heavily gallium-doped 3C-SiC (F-43m, doping concentration 1.8×10²¹ cm⁻³, 3.7% C-site substitution), r2SCAN cell size and shape kept as before doping, periodically spaced neutral dopants, local point group -43m
functional: r2SCAN meta-GGA
remark: not checked against measurements
average distance from Ga to its nearest neighbors: 2.143 Å
Ga offset from the regular lattice position: 0.00 Å
total moment μ_tot per dopant: 0.73 μ_B
⟨d_NN⟩ of the replaced atom in the pure host: 1.887 Å

OH-terminated α-cristobalite SiO2(101) bearing 4.9 single Si–OH groups per square nanometer, N atom (in C6H19N3Sb; bonded to H, 2 C and Sb) of reacted Sb(NMe2)3 (turned into C6H19N3Sb (with H from the slab, on O)), surface coverage 0.61 nm⁻²
functional: r²SCAN on r²SCAN+rVV10 geometries
remark: other products may be lower
atoms-in-molecules (AIM) charge on N in the ground state: -1.21 e

SiH4* → SiH3* + H* on Cl-precovered Co/Si-terminated CoSi(100) (8.5 Cl/nm²), 1.17 nm² surface supercell
functional: optB88-vdW//rev-vdW-DF2
remark: the same calculation in rev-vdW-DF2 missed its lab check on clean surfaces' barriers; the surface itself rearranges
energy barrier for the surface reaction from the adsorbed initial state: 1.07 eV
E_TS − E(separately adsorbed products): 0.52 eV
transition-state energy relative to the gas-phase reactant: 0.80 eV

amorphous indium-zinc oxide (1:1 In:Zn), In atom (bonded to 6 O; 2.81 Å from the defect) at interstitial H (charge +1; as a hydroxyl; nearest metals Zn at 2.4 Å, Zn at 2.6 Å, In at 2.6 Å, In at 2.8 Å and In at 3.0 Å)
functional: r2SCAN meta-GGA
remark: not checked against measurements; a learned potential made the glass; without the cell's charged background, about 0.2 eV higher per unit of positive charge; with the core hole its sign may differ
initial-state ΔBE(In 1s) vs. the In mean in the defect-free film: 0.34 eV
In 1s binding energy shift without final-state effects, relative to the same atom in the absence of the defect: 0.22 eV

gas-phase ion-pair formation e⁻ + SnH2(NCMe) → SnH2⁻ + MeCN⁺ + e⁻, NCMe: acetonitrile
functional: B2GP-PLYP-D3(BJ)//ωB97X-D3(BJ)
remark: not checked against measurements
thermochemical onset at 0 K: 11.57 eV

rutile TiO2 with 2 Al for Ti and 1 O vacancy in 8 formula units, lowest arrangement found, (101) film strained 50% of the way to the lattice of RuO2, space group P1, the ideal rutile cell's axes
functional: PBEsol on r²SCAN+rVV10 geometries
remark: this method missed its lab check
optical dielectric constant along the a axis: 5.62
high-frequency dielectric constant along b: 5.57
high-frequency dielectric constant along c: 6.52

clean Mo(110), bis(tert-butylimido)bis(dimethylamido)molybdenum adsorbed on a full inhibitor layer of acetylacetone (enol) (bound by Hacac → C5H7O2* + ½ H2; 3.3 per nm²), 1.54 nm² surface unit cell
functional: optB88-vdW//r²SCAN+rVV10
remark: not checked against measurements
molecular adsorption energy, E(surface + molecule) − E(surface) − E(molecule): -0.99 eV

antipolar Pbca phase of Hf0.5Zr0.5O2 with 6.25% Si substitution on the cation sublattice, epitaxially strained to the (001) plane of the polar phase at 0% biaxial strain, in its own lowest-energy orientation, single Hf15Zr15Si2O64 SQS
functional: r2SCAN meta-GGA
remark: not checked against measurements
shortest lattice parameter of the pseudocubic cell: 5.034 Å
pseudocubic lattice parameter b_pc, with a_pc ≤ b_pc ≤ c_pc: 5.058 Å
longest pseudocubic axis: 5.320 Å

gaseous ZnEt(OSiMe3), name: ethyl(trimethylsiloxo)zinc
functional: B2GP-PLYP-D3(BJ)//ωB97X-D3(BJ)
remark: not checked against measurements; the ion is at best metastable
adiabatic electron affinity (AEA): -0.05 eV
vertical detachment energy (VDE) of the anion: 1.01 eV

the gas-phase dissociative electron attachment e⁻ + BaF2 → BaF⁻ + F
functional: ωB97M-V//ωB97X-D3(BJ)
remark: not checked against measurements
thermochemical onset at 0 K: 5.32 eV

4H-carborundum (P63mc), F_i–O_C, 4H, k site of the C sublattice, charge state 0 with S = 1/2, near-Cs symmetry
functional: DD-PBE0 on HSE06 geometries
net spin magnetization summed over all C sites: 0.24 electrons
net spin magnetization summed over all F sites: 0.02 electrons
net spin magnetization summed over all O sites: 0.01 electrons
net spin magnetization summed over all Si sites: 0.72 electrons

the gas-phase dissociative ionization e⁻ + Te(OEt)2 → Te(OEt) + OEt⁺ (rearranged) + 2 e⁻
functional: CCSD(T)//ωB97X-D3(BJ)
remark: not checked against measurements
thermochemical onset at 0 K: 8.79 eV

zinc-blende GaAs (F-43m), B on Ga's site next to interstitial H, charge 0, C3v symmetry, local vibrational mode: the 2nd highest of 4, a bend or wag of H across its bond to B, 2-fold degenerate
functional: r2SCAN meta-GGA
wave number within the harmonic approximation: 785 cm^-1
vibrational wavenumber in the harmonic approximation using a cell with 64 sites and a single k point: 772 cm^-1
ω_harm (defect B: ¹¹B → ¹⁰B): 788 cm^-1

gas-phase silylation reaction MoOF4 + SiH4 → MoO(SiH3)F3 + HF
functional: transition-state theory with Eckart tunneling on CCSD(T)//ωB97X-D3(BJ) (ωB97X-V for some structures)
remark: not checked against measurements; its basis overbinds saddles with such heavy atoms, so the barrier is probably too low
log10 rate constant (cm3 molecule-1 s-1, 100 °C, high-P limit): -38.0
log10 rate constant (cm3 molecule-1 s-1, 200 °C, high-P limit): -32.7
log10 rate constant (cm3 molecule-1 s-1, 300 °C, high-P limit): -29.1
log10 rate constant (cm3 molecule-1 s-1, 400 °C, high-P limit): -26.6

rock-salt magnesium monoxide, B_Mg center, global-minimum configuration found for each charge state
functional: r2SCAN meta-GGA
remark: not checked against measurements
relaxation volume in charge state +1 with the Fermi level at the valence band maximum: 3.3 Å³
charge-state +1 relaxation volume, Fermi level pinned to the conduction band edge: 13.1 Å³
formation energy shift per percent of tensile biaxial (001) strain, q = +1, at E_F = E_V: -48 meV/%
lowest slope of formation energy vs. tensile strain among defect orientations, uniaxial stress along [110], charge +1, Fermi level at the valence band maximum: -44 meV/%
formation energy change per unit tensile strain under [110] uniaxial stress, highest value over orientations, q = +1, E_F at the valence band maximum: -1 meV/%

gaseous Ni(O2CH), name: (formato)nickel
functional: B2GP-PLYP-D3(BJ)//ωB97X-D3(BJ)
remark: not checked against measurements; the double hybrid and the other functionals disagree; an electronic state is unsure
electron affinity at the fixed neutral geometry: -0.06 eV

diamond cubic Si (Fd-3m), B on Si's site next to S on Si's site, charge 0, spin 1/2, about C3v symmetry, nucleus: Si with 4 Si at 2.36 Å, 9.33 Å from the atom with the most spin, mean of 3 alike
functional: HSE06 hybrid DFT
remark: probably depends on the cell's size; rough, as it's sensitive to the k-mesh; the isotropic part lacks core polarization
A_iso(²⁹Si): -16.9 MHz
²⁹Si anisotropic HFCC A_aniso (A∥ = A_iso + 2A_aniso): -0.15 MHz

Ti (titanium) (P63/mmc), V replacing Ti at the peak of the γ-surface path for a 1/3[-12-10] displacement on (10-10)
functional: r2SCAN meta-GGA
remark: an electronic state is unsure; this method probably overstates the magnetism
magnetic moment of the vanadium atom on the lattice site closest to the fault: 2.01 μ_B
m_V away from the fault (bulk-like site): 1.78 μ_B

N2H4* + Cl* → NH2NH* + HCl* on the N-terminated ε-TaN(10-11) surface
functional: rev-vdW-DF2
remark: this method missed its lab check; probably too high; only an estimate, as no saddle converged; a reactant or product has no intact minimum
reaction barrier referenced to the separately adsorbed reactants: 1.91 eV

gaseous GaMe2(CH2tBu), name: dimethyl(neopentyl)gallium
functional: ωB97M-V without VV10//ωB97X-D3(BJ)
electric dipole moment: 0.13 D

bare m-HfO2(001) surface, O atom (in OH; bonded to H, and to 2 Hf of the surface) of reacted H2O (split into OH (on Hf) and H (on O)), surface coverage 0.95 nm⁻²
functional: r²SCAN ΔSCF on r²SCAN+rVV10 geometries
remark: its lab check passed, but had no case like this; the surface is metastable, as it has a lower form; other products may be lower
O 1s binding energy (referenced to the vacuum level of the adsorbate-free surface, calibrated to one measured line): 537.33 eV
O 1s binding energy shift relative to the substrate peak: 1.29 eV
O 1s CLS in the initial-state approximation, relative to the substrate peak: 0.17 eV
final-state (screening) contribution to the O 1s binding energy shift from the substrate line: 1.12 eV

ZnO with 33.3% cation-site Mg doping in the layered-hexagonal (h-BN-type) phase, layers held planar, ε_xx = ε_yy = +1% referred to the wurtzite phase's (0001) plane, one SQS realization, Zn32Mg16O48
functional: r²SCAN+rVV10
mean atomic charge of Zn from Bader analysis: 1.30 e
mean atomic charge of Mg from Bader analysis: 1.74 e
mean atomic charge of O from Bader analysis: -1.44 e

diamond-cubic germanium (Fd-3m), P_Ge–N_Ge, global-minimum configuration found for each charge state
functional: r2SCAN meta-GGA
lowest eigenvalue of the elastic dipole tensor in charge state 0 (positive for lattice expansion): -17.4 eV
median of the three elastic dipole tensor eigenvalues for the defect with charge 0 (positive when the crystal tends to expand): -17.4 eV
largest principal value of the elastic dipole tensor in charge state 0 (positive for lattice expansion): 4.8 eV

TiN(111), with a full layer of O in the places of the next N, and H on one O in three, reaction O-H* + MoO2Cl2 → O-MoO2Cl* + HCl at a full inhibitor layer of trimethoxy(propyl)silane (bound by Si(nPr)(OMe)3 + H* → SiC5H13O2* + CH4O; 1.8 per nm²), less one molecule per cell,, 1.62 nm² cell, gas at 10 Pa
functional: transition-state theory on rev-vdW-DF2//r²SCAN+rVV10
remark: not checked against measurements; from a constrained structure, not a true saddle; the products lie above the transition state; with estimated vibrations
log10 of the probability of reaction per gas-surface collision at 400 °C: -0.8